Calculated properties

F on O's site in amorphous In-Ga-Zn oxide (In:Ga:Zn = 2:1:1), at an O site originally bonded to Ga at 1.87 Å, In at 2.10 Å, In at 2.25 Å by HISS (remark: a learned potential made the glass; not checked against measurements; one site in one model) → reaction energy for filling the oxygen vacancy with ½F2 (charge state 0 → +1, Fermi level at the CBM, negative if favorable) -4.78 eV, reaction energy for filling the oxygen vacancy with ½F2 (charge state +2 → +1, Fermi level at the CBM, negative if favorable) -5.08 eV
cyclo[C(C(CH3)2)CHCHC(CH3)(O)CHCH]* on Ru(10-11) by rev-vdW-DF2 → net Bader charge of the adsorbate -0.97 e, ΔΦ (after minus before adsorption) at one adsorbate per 1.59 nm² -0.87 eV, wavenumber of the stiffest harmonic adsorbate mode 3086 cm⁻¹
reaction RhH(PF3)4(g) + AlI3(g) + H2(g) → RhAl(s) + 4 PF3(g) + 3 HI(g) by ωB97M(2) with measured sublimation enthalpies and rev-vdW-DF2's formation energy of the solid (remark: the same calculation in ωB97M-V missed its lab check) → 298 K reaction enthalpy 2.86 eV
OH-terminated amorphous Al2O3 (7.2 OH nm⁻²), reaction MoCl5 → MoCl4* + Cl* at a full inhibitor layer of benzotriazole (bound by benzotriazole + OH* → C6H4N3* + H2O; 3.6 per nm²), less one molecule per cell,, 1.11 nm² cell, gas at 10 Pa by transition-state theory on rev-vdW-DF2//r2SCAN+rVV10 (remark: not checked against measurements; a product has no bond to the surface, and might desorb; an unconfirmed saddle; one patch of a glass that a learned potential made; other bonds change too; the product can fall back, so it assumes a further step that takes 1 s; the slab has a lower form; with estimated vibrations) → log₁₀ of the net reaction rate per surface site (s⁻¹) at 250 °C, side reactions ignored 0.6, log₁₀ of the net reaction rate per surface site (s⁻¹) at 400 °C, side reactions ignored -1.5, log₁₀ of the net reaction rate per surface site (s⁻¹) at 550 °C, side reactions ignored -3.8
gaseous Au(N2), name: (dinitrogen)gold by binary-encounter-Bethe (BEB) theory on Hartree-Fock orbitals with an ωB97M-V threshold (remark: not checked against measurements; Hartree-Fock's electronic state may differ from DFT's) → 10 eV total electron ionisation (EI) cross-section 0.177 Å², 12 eV total electron ionisation (EI) cross-section 0.455 Å², 15 eV total electron ionisation (EI) cross-section 1.51 Å², 20 eV total electron ionisation (EI) cross-section 3.29 Å², 30 eV total electron ionisation (EI) cross-section 5.97 Å², 50 eV total electron ionisation (EI) cross-section 8.18 Å²
single gas-phase pair of neutral Ni and Se atoms, lowest electronic state found, head-on collision, by centre-of-mass energy by scalar-relativistic PBE0 (remark: not checked against measurements) → distance of closest approach r_0 at E = 1 eV 1.624 Å, distance of closest approach r_0 at E = 3 eV 1.556 Å, distance of closest approach r_0 at E = 10 eV 1.416 Å, distance of closest approach r_0 at E = 30 eV 1.228 Å, distance of closest approach r_0 at E = 100 eV 0.994 Å, distance of closest approach r_0 at E = 300 eV 0.790 Å
clean Si0.5Ge0.5(001)-(2×1) surface, pseudomorphically strained to Si (−2.0% strain), reaction SiH3CH3(g) → SiH2CH3* + H* (dissociative adsorption) at the two atoms of one dimer (bare Si and bare Si), 2.36 nm² cell by rev-vdW-DF2//r2SCAN+rVV10 (remark: r2SCAN+rVV10 missed its lab check on barriers; one random arrangement of the alloy) → transition-state energy relative to the adsorbed state 0.38 eV, E_TS relative to separated reactants -0.05 eV, E_a,rev 1.96 eV, overall reaction barrier, maximum energy rise from any state to a subsequent state 0.38 eV
NH3-mediated Si–O bond scission in the SiO2 model cluster SiF3-OSiH3 in water, 3 further explicit waters, etchant at 1 mol/L, associative path by DLPNO-CCSD(T)/CBS//B3LYP-D4 plus ωB97M-V/SMD solvation (remark: this method missed its lab check; the change with temperature is unreliable) → base-10 logarithm of the per-bond Eyring rate in s⁻¹ at 80 °C and an etchant concentration of 1 mol L⁻¹ 2.0
amorphous In-Ga-Zn oxide (In:Ga:Zn = 10:1:1), Ga atom (neighbours O at 1.83, 1.85, 1.86 and 1.89 Å; nearest metal In at 3.21 Å), defect-free, quenched sample 3 by r2SCAN meta-GGA (remark: not checked against measurements; a learned potential made the glass) → Ga 1s XPS binding energy shift (initial-state approximation) referenced to the mean of all Ga sites in the defect-free film 0.05 eV
polar o-HfO2 with 9.38% of the cations replaced by Ti, stress-free, one quasi-random Hf29Ti3O64 cell by DFT-LDA (remark: not checked against measurements) → ε_∞ (mean) 5.39
Re(0001) with adsorbed NH3 and no other surface species or termination layer, coverage 0.95 per nm², intact by r2SCAN+rVV10 → slab deformation energy 0.08 eV, adsorbate distortion energy 0.01 eV, interaction energy between the deformed adsorbate and the deformed surface -1.32 eV, nonlocal vdW term of the adsorption energy -0.20 eV, ΔZPVE upon adsorption 0.11 eV, maximum adsorbate vibrational wavenumber (harmonic approximation) 3537 cm⁻¹
bond-breaking step HCOOH* → COOH* + H* on oxygen-precovered molybdenum (110), 6.2 O nm⁻², 1.12 nm² cell by harmonic transition-state theory on RPBE//rev-vdW-DF2 (remark: the layer rearranges into a higher form than its reference, and a lower one may exist; the barrier may be too high, as the path starts above the reactants' lowest state) → log10 of the forward rate coefficient in s⁻¹ at 200 °C 11.6, log10 of the forward rate coefficient in s⁻¹ at 300 °C 12.0, log10 of the forward rate coefficient in s⁻¹ at 400 °C 12.2
α-cristobalite SiO2(101) surface with 4.9 single silanol groups per nm², C atom (in C12H15HfO; bonded to 3 C and Hf; one of 2 alike) of the adsorbed product of the step O-Hf(MeCp)2(OMe)* + H2O + H2O → O-Hf(MeCp)2(OH)* + MeOH + H2O (earlier: Hf(MeCp)2Me(OMe) binds at O-H and loses Me as CH4), coverage 0.61 per nm² by r2SCAN+rVV10 (remark: the product may have lower forms) → smallest bonded C–C distance 1.41 Å, upper end of the C–C bond-length range 1.49 Å, C–Hf bond length 2.57 Å, z coordinate relative to the highest non-hydrogen atom of the slab without adsorbate 2.5 Å
(0001) surface of β-Si3N4 covered by 6.0 NH2 and 6.0 NH per nm², reaction N-H* + N-HfCl3* → (N)2HfCl2* + HCl (later ligand exchange; following N-H* + HfCl4 → N-HfCl3* + HCl; the grafted Hf is bonded to one N and three NH2 of the surface), 1.50 nm² cell by transition-state theory on rev-vdW-DF2//r2SCAN+rVV10 (remark: r2SCAN+rVV10 missed its lab check on barriers; the products lie above the transition state) → log10 of the rate coefficient for crossing the barrier, in s⁻¹, at 100 °C 0.3, log10 of the rate coefficient for crossing the barrier, in s⁻¹, at 200 °C 3.3, log10 of the rate coefficient for crossing the barrier, in s⁻¹, at 300 °C 5.2, log10 of the rate coefficient for crossing the barrier, in s⁻¹, at 400 °C 6.6
transition state 1 in the aqueous-phase Si–N scission of the SiCN model cluster Si(OH)3-NHSi(CH3)3 by H3PO4, 3 further explicit waters, etchant at 1 mol/L, associative path; at this point: Si-O forms by B3LYP-D4/C-PCM → Si–N distance to the leaving group 1.860 Å, magnitude of the imaginary vibrational frequency 130 cm⁻¹, forming Si–O bond distance 2.368 Å, angle between the incoming and leaving groups at the reaction center 175 °
gaseous AlMe2(hfac), name: (hexafluoroacetylacetonato)dimethylaluminium by ωB97M-V without VV10//ωB97X-D3(BJ) (remark: not checked against measurements) → static electronic polarizability (α_xx + α_yy + α_zz)/3 18.2 Å³
SiBr4 + Si2H6 → SiHBr3 + SiH3SiH2Br (gas-phase ligand exchange) by transition-state theory with Eckart tunneling on r2SCAN-D4//ωB97X-D3(BJ) (remark: not checked against measurements) → common logarithm of the high-pressure limiting rate coefficient in cm³ molecule⁻¹ s⁻¹ at 100 °C -37.1, common logarithm of the high-pressure limiting rate coefficient in cm³ molecule⁻¹ s⁻¹ at 200 °C -32.3, common logarithm of the high-pressure limiting rate coefficient in cm³ molecule⁻¹ s⁻¹ at 300 °C -29.1, common logarithm of the high-pressure limiting rate coefficient in cm³ molecule⁻¹ s⁻¹ at 400 °C -26.8
amorphous In-Zn mixed oxide with a molar In-to-Zn ratio of 1:2, In atom (bonded to 5 O; 3.90 Å from the defect) at an O vacancy (charge 0; the missing O was bonded to 3 In and 1 Zn; nearest metals In at 1.2 Å, Zn at 2.1 Å, In at 2.3 Å, In at 3.1 Å and In at 3.2 Å) by HSE06 on r2SCAN geometries (remark: such values missed their lab check, which had only other elements; a learned potential made the glass; the structure isn't a minimum in HSE06) → ¹¹⁵In NMR quadrupolar coupling parameter C_Q -159 MHz
H/Ge(100)-(2×1) with H-Ge-Ge-H dimers, etch step (*Ge)2(*GeH)GeH + H2O(g) + H2O(g) → (*Ge)2(*GeH)Ge(OH) + H2(g) + H2O(g) (H2O replacing H, with a second H2O as the proton's relay), 1.28 nm² cell by transition-state theory on rev-vdW-DF2//r2SCAN+rVV10 (remark: r2SCAN+rVV10 missed its lab check on barriers) → log10 of the forward rate constant (s⁻¹) at 25 °C, starting from the adsorbed reactant -12.6, log10 of the forward rate constant (s⁻¹) at 250 °C, starting from the adsorbed reactant -3.0, log10 of the forward rate constant (s⁻¹) at 600 °C, starting from the adsorbed reactant 2.0
gaseous ZnH(tBu), name: (tert-butyl)hydridozinc by binary-encounter-Bethe (BEB) theory on Hartree-Fock orbitals with an ωB97M-V threshold (remark: not checked against measurements) → 70 eV total electron ionisation (EI) cross-section 14.1 Å², 100 eV total electron ionisation (EI) cross-section 13.8 Å², 200 eV total electron ionisation (EI) cross-section 11.2 Å², 500 eV total electron ionisation (EI) cross-section 6.79 Å², 1000 eV total electron ionisation (EI) cross-section 4.23 Å²
orthorhombic (Pca2_1) HfO2(001) ferroelectric capacitor with N-terminated TaN(111) electrodes at zero bias, 8 cation planes thick, rock-salt TaN strained to fit the film, abrupt single-domain model, polarization counted from cubic fluorite by r2SCAN+rVV10 (remark: not checked against measurements) → principal strain ε_min of the electrode constrained to the film lattice (negative if compressive) -3.1 %, max. principal electrode strain for lattice matching to the film (tensile > 0) -2.8 %
copper (Fm-3m), O atom adsorption on the (111) surface, unreconstructed, with the B step (close-packed, with a triangular microfacet), on the vicinal (332) surface with terraces 11.7 Å wide, one O per 7.6 Å of step, with O at the step, bonded to 2 Cu of the step's edge and 1 Cu of the step's foot by DFT (PBEsol) → Δz above the unrelaxed step-edge atoms -0.10 Å, lateral position relative to the bulk-terminated step edge (lower-terrace side positive) 1.19 Å, minimum O-Cu distance 1.86 Å
amorphous mixed oxide of indium, gallium and zinc in the atomic proportions 1:3:6, O atom (bonded to 1 In and 3 Zn; 3.06 Å from the defect) at interstitial H (charge -1; as a hydroxyl; nearest metals Zn at 2.5 Å, Zn at 2.6 Å, Zn at 2.7 Å, Ga at 2.8 Å and Ga at 2.8 Å) by HSE06 on r2SCAN geometries (remark: such values missed their lab check; a learned potential made the glass; metals trap two of the electrons, and in HSE06 such forms are almost never as stable as charge +1) → C_Q(¹⁷O) -1.85 MHz
Cl substituting for Si at the coincidence interface of Pnma NiSi(010) with two sheets of graphene, substituting for Si 0.9 Å from the interface plane, one solute atom per 1.13 nm², matched at 4:21 surface cells, rotated by 12.6°, graphene strained by 2.4% and 1% by r2SCAN+rVV10 (remark: not checked against measurements; an idealized interface, with no sites tried inside the graphene) → energy of the segregated solute minus that of the solute on a substitutional site in bulk NiSi -2.98 eV